- Mg2Ta2Mo3N8 in Cmc21: PBEsol shear modulus 195 GPa, Young's modulus 471 GPa
- IrVO4 in Cmcm: r2SCAN+U density 6.88 g/cm³, energy above competing phases 68 meV/atom
- LAMOX in Cmc21: r2SCAN+U volume 14.3 Å³/atom
- Tl3CdICl4 in C2/m: r2SCAN+rVV10 energy of formation -1.14 eV/atom